With r2SCAN, we obtain for an In atom (bonded to 6 O at 2.15 to 2.48 Å) in amorphous phase of In-Ga-Zn-O with 2:2:1 cation stoichiometry (defect-free, melt-quenched sample 7) (remark: such values missed their lab check, which had only other elements; a learned potential made the glass; the sign means little, as η is near 1) a C_Q(¹¹⁵In) of -178 MHz and an asymmetry ηQ of the quadrupole coupling tensor of 0.97.
With r2SCAN, we obtain for an In atom (neighbours O at 2.03, 2.08, 2.09, 2.17 and 2.36 Å; nearest metal Zn at 3.03 Å; 2.63 Å from the defect) at interstitial H (charge +1; as a hydroxyl; nearest metals Ga at 2.3 Å, Zn at 2.5 Å, In at 2.6 Å, Ga at 2.8 Å and Zn at 3.4 Å) in amorphous InGaZnO4 of low density (5.24 g/cm³) (remark: such values missed their lab check, which had only other elements; a learned potential made the glass; includes a lasting rearrangement of the glass) a C_Q(¹¹⁵In) of 243 MHz and an asymmetry ηQ of the quadrupole coupling tensor of 0.51.